formula	space group	case	theory	remark	defect formation enthalpy ΔHf [eV]
Cr4ZnCuS8	F222	Cu_{S}^{0} defect (next to 3 Cr and 1 Cu), 28-atom cell, chemical potentials of the pure elements	SevenNet-l3i5 (machine-learned potential)	-	2.78
Hf2Ta3Ge4	P21/c	neutral Ge-on-Ta antisite (14-fold site), 36-atom cell, from the pure elements	revTPSS	doubtful: it includes the strain energy of another functional's geometry	3.51
AlGa5InAs7	R3m	V_{As}^{0} defect (site 7 of 7), 42-atom cell, chemical potentials of the pure elements	GGA-PBEsol	doubtful	3.07
Pt2LaSrP2	P63/mmc	Pt_{i}^{0} defect, 48-atom cell, chemical potentials of the pure elements	PET-OMat-S (machine-learned potential)	-	0.87
ordered Sn0.4Si0.6	Cm	V_{Si}^{0} defect (site 2 of 6), 30-atom cell, Si-rich growth conditions	r²SCAN	doubtful: a label or description may not fit the structure that was computed	1.46
In2RhIr	P4/mmm	Rh_{In}^{0} defect, 32-atom cell, chemical potentials of the pure elements	r2SCAN+SOC	doubtful: it includes the strain energy of another functional's geometry	1.36
Sc2SbBi	R-3m	Bi_{Sb}^{0} defect, 28-atom cell, chemical potentials of the pure elements	GGA-PBEsol	-	0.52
MnS2	-	neutral Mn vacancy in a sheet, 36-atom cell, Mn-rich	MACE-MPA-0 (machine-learned potential)	-	4.52
WMn3O6	R3	V_{Mn}^{0} defect (site 1 of 3), 40-atom cell, chemical potentials of the pure elements	r2SCAN+rVV10	doubtful: it includes the strain energy of another functional's geometry	2.88
In8P6AsSb	Amm2	neutral In vacancy (next to 4 P), 32-atom cell, from the pure elements	MS0	doubtful: it includes the strain energy of another functional's geometry	4.51
Ga2NAs	Pmc21	V_{Ga}^{0} defect (site 1 of 2), 32-atom cell, chemical potentials of the pure elements	r²SCAN	-	2.68
CsRbH2	Cmmm	neutral Rb vacancy, under +1.2% of biaxial strain in the (110) plane, 32-atom cell, from the pure elements	PET-OMat-S+D3(BJ) (machine-learned potential)	doubtful	1.38
Zn15Rh	P312	V_{Zn}^{0} defect (site 2 of 5), 48-atom cell, Rh-rich growth conditions	r2SCAN+SOC	doubtful: it includes the strain energy of another functional's geometry	0.08
In4Sn5	I4/mmm	neutral In vacancy, 27-atom cell, In-rich	r2SCAN+rVV10	-	0.32
LaRh6Si3Sb	P-6m2	neutral Si vacancy, 33-atom cell, from the pure elements	GGA-PBEsol	-	3.65
Cu9NiPt2	Cmmm	V_{Cu}^{0} defect (site 3 of 4), 24-atom cell, chemical potentials of the pure elements	HSE06	doubtful: it includes the strain energy of another functional's geometry	1.36
Al2Se5	C2/m	V_{Al}^{0} defect, 42-atom cell, Se-rich growth conditions	LDA	doubtful: it includes the strain energy of another functional's geometry	2.40
AuCrF6	R-3	V_{Au}^{0} defect, 32-atom cell, chemical potentials of the pure elements	HSE06	doubtful: it includes the strain energy of another functional's geometry	1.96
caesium tetrachloroferrate(III)	Pnma	Li_{i}^{0} defect, 24-atom cell, chemical potentials of the pure elements	r²SCAN	-	-2.20
CaC6	P63/mmc	Ca_{i}^{0} defect, 42-atom cell, Ca-rich growth conditions	HSE06	doubtful: it includes the strain energy of another functional's geometry	0.76
scheelite-type scandium orthovanadate	-	v_{Sc}^{0} defect, 24-atom cell, chemical potentials of the pure elements	HSE06	doubtful: it includes the strain energy of another functional's geometry	15.34
MoZr2SnS8	C2/m	Sn_{Zr}^{0} defect, 24-atom cell, chemical potentials of the pure elements	MACE-MPA-0 (machine-learned potential)	-	3.30
NbMo3C2N2	P-6m2	neutral C vacancy, 32-atom cell, from the pure elements	HSE06	doubtful: it includes the strain energy of another functional's geometry	1.77
Ga3ZnRh4La2	P-4m2	V_{Rh}^{0} defect (site 2 of 3), 30-atom cell, chemical potentials of the pure elements	r²SCAN	-	1.90
Al5GaAs6	P2	As_{i}^{0} defect, 24-atom cell, chemical potentials of the pure elements	N12	doubtful: it includes the strain energy of another functional's geometry	3.07
Ga2ZnCu9	P4/mmm	V_{Cu}^{0} defect (site 1 of 4), 48-atom cell, chemical potentials of the pure elements	HSE06	doubtful: it includes the strain energy of another functional's geometry	0.90
InKSbH	R3m	V_{K}^{0} defect, 52-atom cell, chemical potentials of the pure elements	GGA-PBEsol	doubtful	2.06
GaPd12Mg3	P4/mmm	N_{i}^{0} defect, 32-atom cell, chemical potentials of the pure elements	r²SCAN	-	1.26
Al5InAs5Sb	Cm	Sb_{As}^{0} defect (site 5 of 5), 36-atom cell, chemical potentials of the pure elements	GGA-PBEsol	-	0.67
Zn2Pd3Ti	P4/mmm	V_{Pd}^{0} defect (next to 4 Pd and 8 Zn), 24-atom cell, chemical potentials of the pure elements	r2SCAN+rVV10	doubtful: it includes the strain energy of another functional's geometry	1.73
Pb2STe	R-3m	neutral Pb-on-Te antisite, 32-atom cell, from the pure elements	HSE06	doubtful: it includes the strain energy of another functional's geometry	2.66
ordered LaNiGe0.5Si0.5	P-6m2	V_{Ge}^{0} defect, 24-atom cell, chemical potentials of the pure elements	PET-OMat-S (machine-learned potential)	-	2.44